First-principles data

According to GGA-PBEsol, InAsO4 in I-4 (remark: without LO-TO splitting) has a maximum zone-center phonon frequency (no LO-TO splitting) of 846 cm⁻¹.
According to GGA-PBEsol, AgMn2InTe4 in I-42m has a lowest optical phonon frequency at Γ (imaginary shown as negative) of 35.62 cm⁻¹.